DFT results

ScSi [Cmcm], Sc-Si divacancy
functional: r²SCAN
remark: not checked against measurements; uses lower magnetic states in which it wasn't relaxed
activation volume of migration along the c axis: -3.7 Å^3
attempt frequency ν* along the c axis (Vineyard): 64 THz
absolute value of the imaginary vibrational frequency at the transition state for the jump along the c axis: 2.2 THz